## FrTlSe₂O₈ (R3̄)
HSE06 results
theoretical band-gap energy: 3.84 eV